1. Cd5ZnTe6 (space group Pm, No. 6), neutral H at an interstitial site (H_i), supercell size: 24 atoms, reference: pure elements: PET-OMat-S (machine-learned potential) (remark: doubtful) formation enthalpy 1.34 eV
2. FePt6Cu (space group Fm-3m, No. 225), neutral Fe vacancy (V_Fe), supercell size: 32 atoms, reference: pure elements: r²SCAN (remark: not the ground state) formation enthalpy 1.72 eV
3. BaMg4Ge3 (space group P4/mmm, No. 123), neutral Ge vacancy (V_Ge) (5-fold site), supercell size: 32 atoms, reference: pure elements: GGA-PBEsol formation enthalpy 1.84 eV
4. Pb8Se3Te5 (space group P-4m2, No. 115), neutral Se vacancy (V_Se) (site 1 of 2), supercell size: 32 atoms, reference: pure elements: HSE (remark: doubtful: it includes the strain energy of another functional's geometry) formation enthalpy 2.60 eV
5. Zr4AlN3 (space group P63/mmc, No. 194), neutral Al antisite on the N site (Al_N) (site 2 of 2), supercell size: 48 atoms, reference: pure elements: DFT-LDA (remark: doubtful: it includes the strain energy of another functional's geometry) formation enthalpy 6.93 eV
6. MgPd4Zn2Ga (space group P4/mmm), neutral Ga-on-Zn antisite (next to 4 Mg and 8 Pd), 32-atom cell, from the pure elements: r²SCAN formation enthalpy -0.06 eV
7. Hf5VC2N4 (space group P3m1, No. 156), neutral N antisite on the C site (N_C) (next to 3 Hf and 3 V), supercell size: 48 atoms, reference: pure elements: r²SCAN (remark: doubtful: the cells may differ in a second way, such as a distortion that only some of them made, so their differences needn't come from the stated change) formation enthalpy -1.98 eV
8. Sc5GaTe4 (space group I4/m), neutral Sc vacancy (next to 1 Ga and 5 Te), 30-atom cell, from the pure elements: r2SCAN+SOC (remark: doubtful: it includes the strain energy of another functional's geometry) formation enthalpy 1.27 eV
9. K3LiIrO4 (space group C2/c, No. 15), neutral Li vacancy (V_Li), supercell size: 36 atoms, reference: pure elements: r2SCAN+D3(BJ)-ATM formation enthalpy 3.37 eV
10. Li2NiO6I (space group R3, No. 146), neutral Li vacancy (V_Li) (6-fold site), supercell size: 40 atoms, reference: pure elements: r²SCAN formation enthalpy 4.36 eV
11. LaIr3Zn2 (space group P6/mmm, No. 191), neutral Ir vacancy (V_Ir), supercell size: 36 atoms, reference: pure elements: PET-MAD-S 1.6 (machine-learned potential) formation enthalpy 1.31 eV
12. CaIrCoSi2 (space group I-4m2), neutral Si vacancy, 25-atom cell, from the pure elements: DFT-LDA (remark: doubtful: it includes the strain energy of another functional's geometry) formation enthalpy 3.97 eV
13. InGaSeTe (space group P3m1, No. 156), neutral Se vacancy (V_Se) (site 2 of 3), supercell size: 36 atoms, reference: pure elements: PET-MAD-S 1.6+D3(BJ) (machine-learned potential) formation enthalpy 3.45 eV
14. HgZn4S4Se (space group Cm, No. 8), neutral S vacancy (V_S) (site 1 of 4), supercell size: 30 atoms, reference: pure elements: r²SCAN formation enthalpy 3.96 eV
15. alamosite (PbSiO3), neutral Pb vacancy (V_Pb) (site 1 of 3), supercell size: 60 atoms, reference: pure elements: GGA-PBEsol formation enthalpy 4.51 eV
16. Zr5TaSi4 (space group P4/m), neutral Si vacancy, 30-atom cell, from the pure elements: r²SCAN formation enthalpy 3.67 eV
17. Mg6CdZnO8 (space group Cmmm, No. 65), neutral O vacancy (V_O) (next to 2 Cd, 2 Mg and 2 Zn), supercell size: 32 atoms, reference: pure elements: HSE (remark: doubtful: it includes the strain energy of another functional's geometry) formation enthalpy 3.95 eV
18. In2Ga4Te5Se, neutral Ga antisite on the In site (Ga_In) (next to 1 Ga, 2 Se and 1 Te) in a sheet, supercell size: 36 atoms, reference: pure elements: HSE formation enthalpy -0.08 eV
19. NaSrCuF6 (space group P312), neutral Ar interstitial, 27-atom cell, from the pure elements: r²SCAN formation enthalpy 1.18 eV
20. MnAsS4, neutral S antisite on the As site (S_As) in a sheet, supercell size: 36 atoms, reference: pure elements: r²SCAN formation enthalpy 1.59 eV
21. CoNi3Cu4 (space group P-4m2), neutral Cu-on-Co antisite, 32-atom cell, from the pure elements: GGA-PBEsol formation enthalpy -0.48 eV
22. SrSn2Se3 (space group P-3m1, No. 164), neutral Sn vacancy (V_Sn), supercell size: 24 atoms, reference: pure elements: HSE (remark: doubtful: it includes the strain energy of another functional's geometry) formation enthalpy 1.19 eV
23. BaSrTe2 (space group R3m, No. 160), neutral Sr vacancy (V_Sr), supercell size: 28 atoms, reference: pure elements: r²SCAN formation enthalpy 6.51 eV
24. Sc10In3Te3 (space group P-62m, No. 189), neutral Sc antisite on the In site (Sc_In), supercell size: 32 atoms, reference: pure elements: MACE-MPA-0 (machine-learned potential) formation enthalpy 1.74 eV